Computed values

- gas-phase protolysis NiCp2 + CH3CH2OH → Ni(CH3CH2O)Cp + CpH: PBE0-D3(BJ)//ωB97X-D3(BJ) (remark: the same calculation in ωB97M-V missed its lab check on activation energies; the saddle lies below the separated products) 298 K activation enthalpy for the triplet channel measured from the separated-reactant asymptote 81.8 kJ/mol
- Fe/Zr(0001) (single adatom): GGA-PBEsol (remark: the same calculation in r2SCAN+rVV10 missed its lab check on metal adatoms; the adatom is metastable, as it's lower once it enters or rearranges the surface; functionals disagree on its spin) adsorption energy referenced to the isolated gas-phase atom (negative if bound) -4.913 eV